Calculated properties

RPBE//rev-vdW-DF2 gives the surface reaction WO2Cl2_ad → WOCl2_ad + O_ad on Si-terminated WSi2(112) (tetragonal phase) in the presence of 5.6 coadsorbed I per nm² (lateral cell area: 1.24 nm²) (remark: the surface itself rearranges; the layer rearranges into a lower form than its reference; an adsorbed state may be short-lived; counts from the reactant's rearranged layer; the top may be too high, as its layer is in a higher form than the reactant's; may include a further rebuilding of the surface; the reactant is unbound in this method, so this means little) an activation barrier relative to the adsorbed reactant of 0.71 eV.
rev-vdW-DF2 gives SiI* → I* + Si* on the Si-terminated HfSi(210) surface (b < c < a setting) (remark: this method missed its lab check) an activation barrier relative to the adsorbed reactant of 0.09 eV.
RPBE//rev-vdW-DF2 gives O2* → 2 O* on CH3-precovered Ru(0001) (5.9 CH3/nm²) (lateral cell area: 1.02 nm²) (remark: an adsorbed state may be short-lived) an activation barrier relative to the adsorbed reactant of 0.06 eV.
r2SCAN+rVV10//rev-vdW-DF2 gives the TaN(10-11) surface reaction Ta(CH3O)4(NH)* → Ta(CH3O)4N* + H* (ε phase, N-terminated slab) (remark: the same calculation in rev-vdW-DF2 missed its lab check) an activation barrier relative to the adsorbed reactant of 0.95 eV.